| Compound | Symmetry | Case | Functional | Remark | Result |
|---|---|---|---|---|---|
| gaseous C5F12 | - | name: perfluoropentane | binary-encounter-Bethe (BEB) theory on Hartree-Fock orbitals with an ωB97M-V threshold | not checked against measurements; its ionization threshold is unsure | total electron impact ionisation cross-section at 200 eV 16.0 Å²; total electron impact ionisation cross-section at 500 eV 11.0 Å²; total electron impact ionisation cross-section at 1000 eV 7.13 Å² |
| cleavage of free Mo(OH)₂⁺ into Mo(OH) and OH with the charge remaining on Mo(OH) | - | - | ωB97M-V//ωB97X-D3(BJ) | not checked against measurements | fragmentation energy at 0 K 4.60 eV |
| amorphous InGaZnO4 of low density (5.53 g/cm³) | - | O atom (bonded to 2 In, 1 Ga and 1 Zn; 3.49 Å from the defect) at an O vacancy holding one H (charge +1; as H on metal; the missing O was bonded to 3 In and 1 Ga; nearest metals Ga at 1.9 Å, In at 2.2 Å, In at 2.4 Å, In at 2.6 Å and Zn at 3.3 Å) | r2SCAN | such values missed their lab check; a learned potential made the glass; includes a lasting rearrangement of the glass | C_Q(¹⁷O) 1.95 MHz; EFG asymmetry parameter η 0.82 |
| surface reaction cyclo[C(CHCH₂)CHCHCHCH](ads) → cyclo[C(CHCH)CHCHCHCH](ads) + H(ads) on Ni(111) | - | - | rev-vdW-DF2 | - | stretched C-H bond length in the TS geometry (bond breaking) 1.73 Å; modulus of the imaginary harmonic frequency of the transition structure on a rigid slab 808 1/cm; total net Bader charge of the adsorbed species in the TS geometry -0.67 e; ΔZPE‡ (forward) -0.15 eV |
| BCl₂⁻ formation by electron attachment to gas-phase BCl₃ with loss of a neutral chlorine atom | - | - | PBE0-D3(BJ)//ωB97X-D3(BJ) | not checked against measurements | thermochemical onset at 0 K 3.85 eV |
| the gas-phase dissociation SiCl2(NMe2)2 → SiCl2(NMe2) + NMe2 | - | - | PBE0-D3(BJ)//ωB97X-D3(BJ) | not checked against measurements | BDE at 0 K 3.96 eV |
| substrate-free ZrO₂ film 8 cation layers thick, cut parallel to the (201) plane of the antipolar Pbca crystal | - | top and bottom surfaces each with 3 H₂O added per 75 Å², Miller indices of the 10.1 × 5.3 × 5.1 Å cell | r²SCAN+rVV10 | this method missed its lab check | γ_surf (mean of both faces, relative to the crystal and free H2O at 0 K) 0.65 J m⁻²; binding energy per adsorbed H₂O relative to the pristine film (negative for favorable binding) -1.752 eV |
| F-exchanged Si(100)-(2×1):Cl (one Cl per dimer atom) with 0.8 Cl per nm² converted to F | - | reaction Cl(surface) + HF(g) → F(surface) + HCl(g), 1.18 nm² slab cell | rev-vdW-DF2//r²SCAN+rVV10 | r2SCAN+rVV10 missed its lab check on metals | average reaction energy from zero to this coverage -0.13 eV |
| amorphous In-Ga-Zn oxide (In:Ga:Zn = 1:3:2) | - | Ga atom (bonded to 5 O; 3.95 Å from the defect) at interstitial H (charge -1; as a hydroxyl; nearest metals Zn at 2.6 Å, Ga at 2.6 Å, Ga at 2.7 Å, In at 3.3 Å and In at 3.3 Å) | HSE06 on r²SCAN geometries | such values missed their lab check; a learned potential made the glass; metals trap two of the electrons, and in HSE06 such forms are almost never as stable as charge +1 | ⁷¹Ga NMR quadrupolar coupling parameter C_Q 12.8 MHz |
| Ru adatom on Ru(0001) at a B step with a triangular microfacet and Si at every third edge site | - | - | PBEsol | the same calculation in r2SCAN+rVV10 missed its lab check on metal adatoms; functionals disagree on its spin; the added element's arrangement is assumed | adsorption energy at the step foot, relative to the free atom (negative = bound) -6.759 eV |
| Sb-doped Si₃Ge (P-4m2, 1.5×10²¹ cm⁻³, 4.17% of Si sites substituted) | - | ordered alloy, periodic array of neutral dopants, site beside 2 Si and 2 Ge, at the undoped r2SCAN lattice, site symmetry mm2 | r2SCAN | the same calculation in HSE06 missed its lab check; another form is close in energy, and other methods may prefer it | relative change in optical effective mass due to spin-orbit coupling for the undoped host with rigid bands at the same electron density 0.0 % |
| aqueous [Sn(HO2)(OH)3(H2O)2] | - | octahedral, singlet, ligand bound by 1 O, protonated at O; ligand, in any protonation state: peroxide | B3LYP-D4/C-PCM with no outer waters | - | oxygen–hydrogen bond length for the most positive hydrogen 0.973 Å; vibrational ZPE 274.8 kJ/mol; tin coordination number (CN) 6 |
| adatom of Ti on free-standing pentagonal monolayer PdS₂ | - | - | dielectric-dependent range-separated hybrid r²SCAN | an unsure charge correction; such values missed their lab check | double acceptor level (2-/1-) above Ev 2.94 eV; double acceptor level (2-/1-) below Ec -0.18 eV; vacuum-aligned ε(-1/-2) -3.59 eV |
| Al₆Re | Cmcm | Al interstitial | LAK + defect scattering theory | not checked against measurements; only the initial slope, as a whole at.% may add far less; a host atom left its site as it relaxed; another form has nearly the same energy | direction-averaged residual resistivity per atomic percent in the dilute limit 55.1 μΩ cm per at.% |
| gaseous Al(NMe2) | - | name: (dimethylamido)aluminium | PBE0-D3(BJ)//ωB97X-D3(BJ) | - | first vertical ionization energy 8.13 eV |
| bare Ru(0001) versus amorphous SiO2 with 4.1 OH per nm² | - | initial uptake of tricarbonyl(2,3-dimethylbutadiene)ruthenium after the inhibitor bis(dimethylamino)dimethylsilane (100 Pa; a layer with a one-molecule gap in each cell wherever it stays), precursor at 10 Pa | transition-state theory on r²SCAN+rVV10 (no better than guessing on published processes) | this method missed its lab check on sticking probabilities; first steps on ideal surfaces, not a film's selectivity; one patch of a glass that a learned potential made; the slab has a lower form; this approach missed its lab check on selectivity; uptake on Ru(0001) may be too high; uptake on SiO2 may be too high | log10 of the uptake rate ratio of Ru(0001) to SiO₂ at 150 °C 23.7; log10 of the uptake rate ratio of Ru(0001) to SiO₂ at 250 °C 20.6; log10 of the uptake rate ratio of Ru(0001) to SiO₂ at 350 °C 18.5 |
| Pca2_1 ZrO₂ with 12.5 cat.% La filling consecutive cation layers one by one along the a axis and compensating V_O on 3.12% of O sites | - | no applied stress, Zr₂₈La₄O₆₂ model cell, single-domain crystal, axis convention: 1 the longest axis, 3 parallel to P on the fluorite-referenced branch | PBEsol | not checked against measurements; a more distorted form of the stress-free polar phase is lower | elastic tensor component C11 262 GPa; elastic tensor component C22 305 GPa; elastic tensor component C33 341 GPa; elastic tensor component C23 117 GPa; elastic tensor component C13 100 GPa; elastic tensor component C12 110 GPa |
| reaction Ir(C2H4)2Cp(g) + 20 N2O(g) → Ir(s) + 9 CO2(g) + 9/2 H2(g) + 20 N2(g) + 2 H2O(g) | - | - | RPBE//rev-vdW-DF2 | this method missed its lab check, putting depositions too far uphill | reaction energy without zero-point or thermal corrections -48.63 eV; reaction free energy ΔG(T = 200 °C, pi = 1 bar for each gas) -60.04 eV; reaction free energy ΔG(T = 300 °C, pi = 1 bar for each gas) -62.07 eV; reaction free energy ΔG(T = 400 °C, pi = 1 bar for each gas) -64.16 eV |
| (0001)-oriented 4H-SiC whose topmost Si atoms each carry one OH | - | etch step (*C)3Si(OH) + HBr(g) → (*C)3SiBr + H2O(g) (HBr replacing OH), A_cell = 0.98 nm² | RPBE//r²SCAN+rVV10 | r2SCAN+rVV10 missed its lab check on barriers; a higher saddle may lie on the way; on the hexagonally stacked one of this polytype's two terraces; the saddle covers only a later part of the step; the saddle may be that of another motion | activation energy from the adsorbed state 2.26 eV; ETS (relative to separated reactants) 2.31 eV; overall barrier height (greatest energy of any state above any preceding one, desorption steps included) 2.31 eV |
| an O vacancy with added H and F near the interface of amorphous HfO2 on amorphous In3GaZn2O8 | - | 0.5 Å into the amorphous In3GaZn2O8 from interface 1 | HSE06 | one site in one model; a lower structure may be missing; not checked against measurements | binding energy (positive if bound) relative to a free H atom and a free F atom (charge +2 before and after) 8.48 eV; binding energy (positive if bound) relative to a free H atom and a free F atom (Fermi level at the VBM of amorphous In3GaZn2O8) 8.48 eV; binding energy (positive if bound) relative to a free H atom and a free F atom (Fermi level at mid-gap of amorphous In3GaZn2O8) 8.48 eV |
| CH₃NCH₂* dissociation into CH₃NCH* and H* on the Si-terminated C49-TiSi₂(021) surface (a < c < b) | - | - | harmonic transition-state theory on RPBE//rev-vdW-DF2 | - | log₁₀ of the forward rate constant kf (s⁻¹) at 200 °C 6.5; log₁₀ of the forward rate constant kf (s⁻¹) at 300 °C 7.6; log₁₀ of the forward rate constant kf (s⁻¹) at 400 °C 8.5; log10 of the site-normalized backward rate constant in s⁻¹ at unit coverages, 300 °C 4.4; log₁₀ of the surface reaction probability per collision from the gas phase at 300 °C -4.9 |
| decomposition of surface-bound CHCHCHCHCC to surface-bound CCHCHCHCC and hydrogen adatom on Cu(111) | - | - | optB88-vdW//rev-vdW-DF2 | the same calculation in rev-vdW-DF2 missed its lab check | activation barrier relative to the adsorbed reactant 0.89 eV |
| Pt2Al | Pmma | r2SCAN structure, axes b < c < a | HSE06 | - | Sharvin conductance per unit area through the (111) plane 0.143 ×10¹⁵ S/m² |
| gaseous RhCp(NMe3)⁻ | - | anion of: (cyclopentadienyl)(trimethylamine)rhodium | ωB97M-V//ωB97X-D3(BJ) | a ground state's spin is unsure; the ion is at best metastable | lowest-energy spin multiplicity 2 |
| clean Mo(110) surface | - | reaction Mo(CO)6 → Mo(CO)5* + CO* at a full inhibitor layer of benzotriazole (bound by benzotriazole → C6H5N3*; 2.0 per nm²), in-plane cell area 1.54 nm² | optB88-vdW//r²SCAN+rVV10 | not checked against measurements; a higher saddle may lie on the way; from a constrained structure, not a true saddle; the inhibitors move aside, over an unknown barrier | apparent activation energy relative to the separated reactants -0.92 eV; ΔE‡ shift of the TS level by the inhibitor (inhibited − uninhibited, best site on each) 3.40 eV |
| IrAl | Pm3̄m | interstitial Cl, at 1 bar Cl₂, assuming no compound formation | r²SCAN+rVV10 on rescaled r²SCAN geometries | not checked against measurements; the real crystal is probably full of vacancies, unlike this ideal one; the small cell strains the interstitial, raising its energy | log₁₀ solubility of Cl (Cl/host atomic ratio) at 100 °C -118.7; log₁₀ solubility of Cl (Cl/host atomic ratio) at 400 °C -67.8; log₁₀ solubility of Cl (Cl/host atomic ratio) at 800 °C -44.1 |
| a-InGaZnO (In:Ga:Zn = 1:3:6) | - | interstitial H (charge 0; as H on metal; nearest metals Zn at 1.8 Å, Zn at 1.8 Å, Ga at 2.4 Å, Ga at 2.7 Å and Zn at 3.0 Å) | HSE06 on r²SCAN geometries | not checked against measurements; a learned potential made the glass; the structure isn't a minimum in HSE06; this form is never the stable one in HSE06 | rms EPR linewidth ΔB_rms (whole pattern, In, Ga and H hyperfine structure) 17.0 mT; standard deviation of the complete electron paramagnetic resonance line shape from hyperfine coupling to all indium, gallium and hydrogen nuclei but the single largest contributor 1.6 mT; normalized participation ratio of the spin density (~150-atom cell) 0.038 |
| B in place of one N atom in the top plane of the N-terminated ε-TaN(10-11) surface | - | - | rev-vdW-DF2 | this method missed its lab check on pure metals | substitution energy (B taken from gaseous BH3 minus 3/2 H2, N returned to gaseous NH3 minus 3/2 H2) 1.76 eV; energy of the impurity at this site relative to the same kind of site 4.8 Å deep (negative means more stable here) 0.76 eV |
| Mo(NH)F₃* dissociation to MoF₃* + NH* on β-Mo₂N(001) (Mo/N termination) | - | - | RPBE//rev-vdW-DF2 | this method puts whole depositions too far uphill | ΔrE for separately adsorbed species 0.59 eV |
| amorphous form of Ga₂O₃ | - | Ga atom (bonded to 5 O at 1.90 to 2.11 Å), defect-free quenched configuration #4 | LAK on r²SCAN geometries | such values missed their lab check; a learned potential made the glass; the sign means little, as η is near 1 | ⁷¹Ga NMR quadrupolar coupling parameter C_Q -19.5 MHz |
| HZO | Pc | substitutional Ga impurity at the Hf site, net magnetization 2 μB (q = +1), 1 μB (q = 0), metastable geometry for q = 0 | HISS | the same atoms are lower as another defect; the host also self-traps holes; such barriers missed their lab check, and real ones can be far lower | hole capture barrier Eb (classical, CCD, initial charge state q = 0) 0.01 eV; activation barrier for capture of a hole at charge 0, Marcus model 0.01 eV |
| amorphous SiO2 with 4.1 OH per nm² | - | RuO4 adsorbed on a full inhibitor layer of (dimethylamino)trimethylsilane (bound by SiMe3(NMe2) + H* → SiC3H9* + C2H7N; 2.8 per nm²), less one molecule per cell,, 1.45 nm² cell, gas at 10 Pa | transition-state theory on HSE06-D3(BJ)//r²SCAN+rVV10 | not checked against measurements; one patch of a glass that a learned potential made; the slab has a lower form; with estimated vibrations | base-10 logarithm of the equilibrium fractional coverage of the intact adsorbate at 250 °C, without reactions -7.2 |